Simulation summary

Calculations on Ag on Ga's site in CuAu-I ordered InGaAs2 [P-4m2] (In and Ga in alternate (001) planes (the real alloy is mostly random), charge 0, atom: Ga with 4 As at 2.42 to 2.49 Å, 4.3 Å from the defect) with r2SCAN ΔSCF (remark: such values missed their lab check, which had only other elements; the ground state's spin is unsure; one k-point can split like atoms by about 0.3 eV) yield an initial-state contribution to the Ga 2p core-level shift relative to the perfect crystal of -0.16 eV.